DFT results

NaCoF6 (R-3m) by r2SCAN+U => net magnetic moment 0.00 μB/atom
cubic CoSO4 (F-43m, No. 216) by r2SCAN+U => mean electron effective mass 4.80 m_e
KTlGeS3 (C2/m) by r2SCAN+rVV10 => energy above hull 0.0 meV/atom, cohesive energy 3.57 eV/atom, density 4.21 g/cm³, formation energy with spin-orbit coupling -0.781 eV/atom
monoclinic Ba2GaSn4 (P21/m, No. 11) by r2SCAN meta-GGA => mean Bader charge (Ba) 1.26 e, mean Bader charge (Ga) -0.22 e, mean Bader charge (Sn) -0.58 e
orthorhombic TmPdSn (Pnma, No. 62) by r2SCAN meta-GGA => interband ε2 (3 eV) 9.6, interband ε2 (5 eV) 8.8
orthorhombic Ti4Ru3Rh (Pmmm, No. 47) by r2SCAN meta-GGA => reflectance (450 nm) 61 %, reflectance (550 nm) 55 %, reflectance (633 nm) 55 %, reflectance (650 nm) 55 %
monoclinic C12H13N5O5 (P21, No. 4) by r2SCAN+rVV10 => electron mass (at 2° from a) 0.95 m_e, electron mass (at 2° from the normal to the ab plane) 4.3 m_e, electron mass (along b) 6.1 m_e
K2MoBr4F2 (Fmmm) by r2SCAN+U+rVV10 => distance to the next valence band of its spin 0.35 eV
Zr6VSb2 (P-62m) by r2SCAN meta-GGA => nearest neighbours (Zr–V) 2.68 Å, nearest neighbours (Zr–Sb) 3.00 Å
NiRhZnSn (F-43m) by r2SCAN meta-GGA => colour CIELAB (L*) 71, colour CIELAB (a*) 4, colour CIELAB (b*) 3, colour CIELAB (C*) 5
MnCmOTe2 (C2/m) by r2SCAN meta-GGA => states at the Fermi level per eV per atom of its element (Mn 3d) 0.19, states at the Fermi level per eV per atom of its element (Cm 6d) 0.046, states at the Fermi level per eV per atom of its element (Cm 5f) 0.022, states at the Fermi level per eV per atom of its element (O 2p) 0.025, states at the Fermi level per eV per atom of its element (Te 5s) 0.011, states at the Fermi level per eV per atom of its element (Te 5p) 0.38
tetragonal Zn12Sn (I4/mmm, No. 139) by r2SCAN meta-GGA => formation energy 0.08 eV/atom
C26H29HgNO3 (P1) by r2SCAN+rVV10 => formation energy -0.09 eV/atom
triclinic C9H16DyNaO9 (P-1, No. 2) by r2SCAN+rVV10 => electrons per atom (filled shells, Dy 5d) 1.2, band centre from the valence band top (filled shells, Dy 5d) -3.62 eV, electrons per atom (filled shells, H 1s) 0.6, band centre from the valence band top (filled shells, H 1s) -4.41 eV, electrons per atom (filled shells, C 2p) 2.5, band centre from the valence band top (filled shells, C 2p) -4.50 eV
hexagonal Sr2Pd6Sb3 (P-62m, No. 189) by r2SCAN meta-GGA => mean Bader basin volume (Sr) 18.6 Å³, mean Bader basin volume (Pd) 21.8 Å³, mean Bader basin volume (Sb) 24.9 Å³
tetragonal Ca4SiP (P4/mmm, No. 123) by r2SCAN meta-GGA => formation energy -0.82 eV/atom
tetragonal Ag5Zn (P4/mmm, No. 123) by r2SCAN meta-GGA => plasma frequency 8.48 eV, rms Fermi velocity 13.3 ×10⁵ m/s, resistivity times mean free path 9.46 ×10⁻¹⁶ Ω m², lowest plasma frequency 8.32 eV, highest plasma frequency 8.80 eV, resistivity times mean free path along best axis 9.37 ×10⁻¹⁶ Ω m²
orthorhombic Ti3Bi (Cmcm, No. 63) by r2SCAN meta-GGA => mean Bader basin volume (Ti) 14.9 Å³, mean Bader basin volume (Bi) 30.4 Å³
Ba3Sc2Bi4 (C2/m) by r2SCAN+rVV10 => gap slope with pressure -62.3 meV/GPa, calculated gap slope with log volume 1.67 eV, calculated least direct gap slope with log volume 1.50 eV, hydrostatic bulk modulus 26.8 GPa
La4PN2Te2 (C2/m) by HSE06 hybrid DFT => calculated least direct gap 0.78 eV, calculated band gap with spin-orbit coupling 0.71 eV
tetragonal ordered InAs0.5P0.5 (I-42d, No. 122) by r2SCAN + spin-orbit coupling => valence split off energy 0.22 eV, valence spin splitting 0.00 meV, conduction spin splitting 0.00 meV
FeCo5 (P-1) by r2SCAN meta-GGA => calculated band gap 0.00 eV
La2Ag2Ti3O10 (I4/mmm) by r2SCAN meta-GGA => electron density of states mass 1.2 m_e, effective density of conduction states at 300 K 3.2e+19 per cm³, distance to the next conduction band 0.31 eV, hole mass 3.4 m_e, hole density of states mass 16 m_e, effective density of valence states at 300 K 1.6e+21 per cm³
EuCoTeO6 (P-31c) by r2SCAN+U => nearest neighbours (Co–O) 1.91 Å, nearest neighbours (Te–O) 1.93 Å, nearest neighbours (Eu–O) 2.35 Å